Calculated properties

- ThMn2B6 [Immm]: r2SCAN formation energy -0.57 eV/atom